DFT (LDA) run on AlN (aluminum nitride) in F-43m, cubic, (110)-oriented surface, 9.3 Å film (remark: doubtful: it includes the strain energy of another functional's geometry) finished: surface energy per unit area = 2.53 J m⁻²
DFT-PBE run on PdTe2 (palladium telluride) in P-3m1, trigonal, (10-10)-oriented surface, 14.2 Å film finished: surface energy per unit area = 0.35 J m⁻²
LAK run on ScAlN2 (scandium aluminum nitride) in I41/amd, tetragonal, (001)-oriented surface, 8.4 Å film (remark: doubtful: it includes the strain energy of another functional's geometry) finished: surface energy per unit area = 1.42 J m⁻²
DFT-PBEsol run on HgSe (mercury selenide) in P3221, trigonal, (10-10)-oriented surface, 12.4 Å film (remark: doubtful: it includes the strain energy of another functional's geometry) finished: surface energy per unit area = 0.31 J m⁻²